The (100) surface of Ti2Mo2N3 in I4/mmm (4.2 Å film) was studied in HSE06 hybrid DFT, where its theoretical band-gap energy equals 0.00 eV.